Simulation summary

β-Si3N4, Hf_Si–B_Si; PBE0; transition level above valence band (0/-1): 1.28 eV
Ba2GeAs2 (space group No. 14), O_As, site 4e at 0.24 0.6 0.66; HSE; transition level above valence band (+1/-1): 0.51 eV; transition level below conduction band (+1/-1): 0.40 eV
AlV3O9 (space group No. 15), Mo_V, site 8f at 0.12 0.1 0.18; HSE (remark: further charges may be stable); transition level above valence band (+1/0): 3.03 eV; transition level below conduction band (+1/0): 0.87 eV
AsSe2 (space group C2), (001) surface, ending in Se over AsSe, from the bulk band edges; r2SCAN+rVV10; electron affinity: 3.91 eV
GdV0.625Ga0.375O3 (space group No. 62), disordered solid solution; r2SCAN+U; volume: 11.4 Å³/atom
pseudocubic Si3P4 (space group No. 215), B_Si; DD-RSH-CAM; transition level above valence band (0/-1): 0.33 eV; transition level below conduction band (0/-1): 0.59 eV
SnHPO4 (space group No. 14), N_O, site 4e at 0.49 0.08 0.77; HSE (remark: further charges may be stable); transition level above valence band (0/-1): 0.90 eV; transition level below conduction band (0/-1): 3.55 eV
Bi3O5(0 1 0) surface (space group No. 2), terminated by Bi over Bi, O and 2 O; r²SCAN; empty surface states below conduction bottom: 0.49 eV; tensile surface stress averaged over directions: 2.5 N/m
K2(OH)Br(0 1 2) surface (space group No. 11), terminated by H (out of KHBr) over O, K, KBr (out of KHBr) and KHBr; r²SCAN; outer atoms move out from slab middle (H): 0.18 Å
GaN, P_N–In_Ga; r²SCAN; transition level above valence band (+1/0): -0.06 eV
TaFeAs (space group No. 62); r²SCAN; magnetic moment: 0.00 μB/atom
RbIO4 (space group I41/a); r2SCAN with HSE06 band edges (remark: only lower bounds); p type limit above valence band: 2.32 eV
Zr4NiN2(1 0 0) surface (space group No. 63), terminated by Zr4NiN2 over Zr4NiN2; r²SCAN; work function: 3.30 eV
orthorhombic YMn₂O₅ (space group Pbam, orthorhombic), manganese–yttrium anti-site defect pair, charge: 0; r2SCAN+U; energy to exchange two nearby atoms: 3.36 eV
UCoGa5(0 0 1) surface (space group No. 123), terminated by UGa over 2 Ga and, on the other side, terminated by 2 Ga over Co; r²SCAN; mean surface energy: 1.41 J/m²; mean tensile surface stress averaged over directions: 1.3 N/m
Y3IrO6 (space group No. 148), hole self-trapping; r²SCAN; trapping energy: 0.64 eV; level above valence band: 1.37 eV; distortion energy: 0.73 eV
CuSiF6·4H2O(0 1 0) surface (space group No. 14), terminated by H over H and O, from the bulk band edges; HSE; electron affinity: 2.85 eV
SrAl2GeO6 (space group No. 15), self-localized electron; r²SCAN; trapping energy: 0.81 eV; level below conduction band: 3.00 eV; distortion energy: 2.19 eV; hopping barrier: 0.81 eV
SrZrF6 (space group No. 67), Al_Zr, in the growth that favours it most; r2SCAN with HSE06 band edges (remark: further charges may be stable); formation energy with Fermi level in mid gap: 0.42 eV
TbCrTeO6(0001) surface (space group No. 163), terminated by a half layer of Tb over 3 O; r2SCAN+U (remark: 4f levels left out); computed gap at face: 2.35 eV
ZnPdPt2O6(0 2 1) surface (space group No. 65), terminated by 2 O over O, from the bulk band edges; HSE; electron affinity: 4.60 eV
Ca3Au(0 0 1) surface (space group No. 62), terminated by 2 Ca over Ca; r²SCAN; outer atoms move out from slab middle (Ca): -0.04 Å
BaSr2F6 (space group I4/mmm), Ba vacancy, in the growth that favours it most; r2SCAN with HSE06 band edges (remark: further charges may be stable); formation energy with Fermi level in mid gap: -1.03 eV
ZrAuGa (space group No. 194); r²SCAN; volume: 18.2 Å³/atom